* ZrSiTe, sheet: PBEsol (remark: without LO-TO splitting) maximum zone-center phonon frequency (no LO-TO splitting) 338 cm^-1
* C18H10Br2N2 in P21/c: rVV10 (remark: without LO-TO splitting) maximum zone-center phonon frequency (no LO-TO splitting) 3462 cm^-1
* BaSrIn4O8 in P-31m: PBEsol (remark: without LO-TO splitting) maximum zone-center phonon frequency (no LO-TO splitting) 772 cm^-1
* Sc4CoCu3 in Pmm2: MACE-MPA-0 (machine-learned potential) (remark: without LO-TO splitting) maximum zone-center phonon frequency (no LO-TO splitting) 213 cm^-1
* LaFeAl4 in Pmma: PET-OMat-S (machine-learned potential) (remark: without LO-TO splitting) maximum zone-center phonon frequency (no LO-TO splitting) 432 cm^-1
* Ge7C in P-43m: MACE-MPA-0 (machine-learned potential) (remark: without LO-TO splitting) maximum zone-center phonon frequency (no LO-TO splitting) 410 cm^-1
* CF4 in C2/c, under an applied pressure of 8 GPa: vdW-DF2 (remark: without LO-TO splitting) maximum zone-center phonon frequency (no LO-TO splitting) 1206 cm^-1
* Mn2Fe4SiGe in P4/mmm: SevenNet-0 (machine-learned potential) (remark: without LO-TO splitting) maximum zone-center phonon frequency (no LO-TO splitting) 317 cm^-1
* Hf2Co3Ge in P63/mmc: SevenNet-0 (machine-learned potential) (remark: without LO-TO splitting) maximum zone-center phonon frequency (no LO-TO splitting) 298 cm^-1
* Hf2ZnNi3Al2 in P3m1: MACE-MPA-0 (machine-learned potential) (remark: without LO-TO splitting) maximum zone-center phonon frequency (no LO-TO splitting) 343 cm^-1
* MgAu5Sn in P4/mmm: HSE06 (remark: without LO-TO splitting) maximum zone-center phonon frequency (no LO-TO splitting) 216 cm^-1
* CoPtGeSi3 in R3m: PBEsol (remark: without LO-TO splitting) maximum zone-center phonon frequency (no LO-TO splitting) 367 cm^-1